The H interstitial next to a Ta atom occupying a Hf lattice site (H(i)–Ta(Hf)) in ferroelectric orthorhombic hafnium oxide (charge -3, spin 1/2, about C1 symmetry, nucleus: H with 1 Ta at 1.79 Å and 2 Hf at 2.04 to 2.22 Å, part of the defect, 1.79 Å from the atom with the most spin) was studied in HSE06 (remark: the electron may be partly the host's own), where its smallest-magnitude principal value of the ¹H hyperfine tensor equals -13.4 MHz, its intermediate-magnitude principal value of the ¹H hyperfine tensor equals -27.2 MHz and its largest-magnitude principal value of the ¹H hyperfine tensor equals -42.1 MHz.